| crystal | symmetry | system | theory | remark | 200 K lattice thermal conductivity [W/(m K)] | 400 K lattice thermal conductivity [W/(m K)] | 600 K lattice thermal conductivity [W/(m K)] |
|---|---|---|---|---|---|---|---|
| 3C-carborundum | - | Ca_C defect, charge state +3, 1 unpaired electron, off-center Ca, free-carrier scattering neglected, defect concentration 1×10²⁰ cm⁻³ | r2SCAN + T-matrix and Boltzmann transport | this method missed its lab check on dopants that give free carriers; the defect's scattering is probably a little low; leaves out scattering by the defect's spin or reorientation; may not be converged in the phonon mesh | 250 | 148 | 109 |
| rhombohedral IGZO | R3m, rhombohedral | As_In defect, ordered cell, q = +2, no phonon-electron scattering, n_def = 1e20 cm⁻³, isotropic average | HSE06 (partly with r2SCAN force constants) + T-matrix and Boltzmann transport | the same calculation in r2SCAN missed its lab check on dopants that give free carriers; the defect's scattering is probably a little low; the real, disordered material conducts heat much less well | 35.4 | 15.8 | 10.2 |
| β-gallia | - | Be_Ga defect, tetrahedrally coordinated Ga site, charge state -1, free-carrier scattering neglected, defect concentration 1 × 10²⁰ cm⁻³, directionally averaged | PBEsol (partly with r2SCAN force constants) + T-matrix and Boltzmann transport | the same calculation in r2SCAN missed its lab check on dopants that give free carriers; the defect's scattering is probably a little low; the change in the bonds probably reaches beyond the atoms calculated | 25.3 | 11.5 | 7.55 |
| diamond cubic elemental silicon | - | Co_Si defect, 1 × 10²⁰ cm⁻³ neutral defects, each with 1 unpaired spin | HSE06 (partly with r2SCAN force constants) + T-matrix and Boltzmann transport | the same calculation in r2SCAN missed its lab check; leaves out scattering by the defect's spin or reorientation; rough, as its electronic state depends on the k-points | 62.1 | 39.7 | 30.4 |
| alpha-Al2O3 | R-3c | Br on O's site, charge +1, no free-carrier scattering, 1e20 defects/cm³, averaged over directions | HSE06 (partly with r2SCAN force constants) + T-matrix and Boltzmann transport | the same calculation in r2SCAN missed its lab check on dopants that give free carriers; the defect's scattering is probably a little low | 44.2 | 20.5 | 14.1 |
| cubic magnesium monoxide | Fm-3m, cubic | Se_O defect, charge state 0, 1×10²⁰ defects per cm³ | PBEsol (partly with r2SCAN force constants) + T-matrix and Boltzmann transport | the same calculation in r2SCAN missed its lab check | 53.0 | 28.8 | 19.5 |
| zinc-blende ZnSe | - | Be_Zn defect, charge state 0, 1×10²⁰ defects per cm³ | HSE06 (partly with r2SCAN force constants) + T-matrix and Boltzmann transport | the same calculation in r2SCAN missed its lab check; a lower structure may have been missed; this charge state may not be the stable one | 22.6 | 11.1 | 6.99 |
| bixbyite indium sesquioxide | Ia-3, cubic | Co_In defect, In site with S6 symmetry, neutral charge state, defect concentration 1 × 10²⁰ cm⁻³ | r2SCAN + T-matrix and Boltzmann transport | this method missed its lab check | 21.4 | 9.31 | 6.20 |
| zinc-blende InP | F-43m | Sn on In's site, charge +1, no free-carrier scattering, 1e20 defects/cm³ | PBEsol (partly with r2SCAN force constants) + T-matrix and Boltzmann transport | the same calculation in r2SCAN missed its lab check on dopants that give free carriers; the defect's scattering is probably a little low | 69.2 | 29.4 | 16.9 |
| zinc-blende gallium monoarsenide | - | Gd_Ga defect, charge state 0, 1×10²⁰ defects per cm³ | PBEsol (partly with r2SCAN force constants) + T-matrix and Boltzmann transport | the same calculation in r2SCAN missed its lab check; from a small supercell, whose images affect the defect strongly | 22.0 | 12.9 | 9.16 |
| α-gallium mononitride | - | Al_Ga defect, direction-averaged, at a neutral defect density of 1e20 cm^-3 | r2SCAN + T-matrix and Boltzmann transport | this method missed its lab check | 282 | 127 | 84.0 |
| zinc-blende BP | F-43m | Co on B's site, charge +1, 1 unpaired electron, no free-carrier scattering, 1e20 defects/cm³ | r2SCAN + T-matrix and Boltzmann transport | this method missed its lab check on dopants that give free carriers; leaves out scattering by the defect's spin or reorientation; rough, as its spin state depends on the k-points | 140 | 81.5 | 62.4 |
| BN | F-43m | Zn on B's site, charge -1, no free-carrier scattering, 1e20 defects/cm³ | r2SCAN + T-matrix and Boltzmann transport | this method missed its lab check on dopants that give free carriers; the defect's scattering is probably a little low | 516 | 305 | 257 |
| wurtzite indium mononitride | - | F_N defect, +2 charge state, 1 × 10²⁰ defects per cm³, excluding scattering by free carriers, isotropic average | r2SCAN + T-matrix and Boltzmann transport | this method missed its lab check on dopants that give free carriers; the defect's scattering is probably a little low | 78.3 | 43.0 | 30.3 |
| cubic carbon | Fd-3m, cubic | Al_i defect, N_defect = 1e20 cm^-3, charge state -1, free-carrier scattering omitted | PBEsol (partly with r2SCAN force constants) + T-matrix and Boltzmann transport | the same calculation in r2SCAN missed its lab check on dopants that give free carriers; from a small supercell, whose images affect the defect strongly | 1050 | 385 | 311 |
| wurtzite aluminium nitride | - | S_N defect, +1 charge state, 1 × 10²⁰ defects per cm³, excluding scattering by free carriers, isotropic average | r2SCAN + T-matrix and Boltzmann transport | this method missed its lab check on dopants that give free carriers; the defect's scattering is probably a little low | 326 | 143 | 95.9 |